Simulation summary

Q: What does derived from the RPA on formation and cohesion (on r²SCAN's orbitals) give for Sc3Tl4 (R-3)?
A: The formation energy of a compound per Tl atom by the RPA is -0.34 eV.